We ran HSE06 hybrid DFT on W3Te4 (space group P6_3/m) (+3% uniaxial strain along [1-100]) and found that its wavenumber of the lowest-lying optical phonon at the Brillouin zone centre (negative if imaginary) is 38.79 cm⁻¹. When LaCuO2 (space group Pmma) is calculated with PBEsol0, the calculated band gap is 2.17 eV. We ran GGA-PBEsol on MgCd2Be2Te5 (space group I-4m2) and found that its static relative permittivity is 10.1. We ran OFR2 on RbKAuAs (space group P2_1/m) and found that its formation energy from the elements is -0.53 eV/atom.